DFT (r2SCAN) gives Ba2UCoO6 (Fm-3m) a magnetic moment of 0.30 μ_B/atom.
GAM predicts that Hg5ZnSe5Te (Pmm2, No. 25) has a ΔEf of -0.12 eV atom⁻¹.
HSE06+D3 gives Se2Te (C2) (remark: doubtful: it relaxed to a cell whose proportions differ from the given one's by over 8%) a calculated minimum direct energy gap of 1.845 eV, a shear modulus (VRH average) of 9.22 GPa, a Young's modulus E in the Hill approximation of 22.43 GPa and a Poisson's ratio (Voigt–Reuss–Hill average) of 0.216.
rigid-ion Morse (force field) gives Al2TiO5 (Pnnm, No. 58) (+2% biaxial strain in the (010) plane) an atomic volume of 11.9 A^3/atom.